[SOGGA] Ta3V2C5 (C2/m) (remark: doubtful: it includes the strain energy of another functional's geometry): formation enthalpy = -0.57 eV per atom
[r2SCAN meta-GGA] NiSnSb (R-3m): formation enthalpy = -0.05 eV per atom
[GGA-PBEsol] Zr2NiGe2 (C2/m): formation enthalpy = -0.88 eV per atom
[GGA-PBEsol] Mo3WOs2Te8 (P1): formation enthalpy = -0.21 eV per atom
[PET-OMat-S (machine-learned potential)] Sc2Pd (Fd-3m): formation enthalpy = -0.65 eV per atom
[DFT-LDA] Cd3Y3PtCu2 (P-62m) (remark: doubtful: it includes the strain energy of another functional's geometry): formation enthalpy = -0.45 eV per atom
[MS-B86bl] HfZrTi2Te8 (C2/m) (remark: doubtful: it includes the strain energy of another functional's geometry): formation enthalpy = -0.79 eV per atom
[PET-OMat-S (machine-learned potential)] V8Ir (I4/mmm): formation enthalpy = -0.23 eV per atom
[TM] UAu2Al2 (Cmme) (remark: not the ground state; doubtful: it includes the strain energy of another functional's geometry): formation enthalpy = -0.26 eV per atom
[MACE-MPA-0 (machine-learned potential)] Ta4Pt4Si3Ge (Cm): formation enthalpy = -0.46 eV per atom
[MS-PBEl] ThNiSi (I41md) (remark: doubtful: it includes the strain energy of another functional's geometry): formation enthalpy = -0.74 eV per atom
[DFT-LDA] NiAlS2 (I-42d) (remark: doubtful: it includes the strain energy of another functional's geometry): formation enthalpy = -0.90 eV per atom
[PET-MAD-S 1.6 (machine-learned potential)] Sc3Au3Zn2Sn (Amm2): formation enthalpy = -0.71 eV per atom
[HSE06 hybrid DFT] Mg4Hf3ZrRh4Ga4 (P-43m) (remark: doubtful: it includes the strain energy of another functional's geometry): formation enthalpy = -0.64 eV per atom
[HSE06 hybrid DFT] CsAgO (I4/mmm): formation enthalpy = -0.73 eV per atom
[MACE-MPA-0 (machine-learned potential)] Zr3S2Se3Te (Cm) (remark: doubtful: it includes the strain energy of another functional's geometry): formation enthalpy = -1.32 eV per atom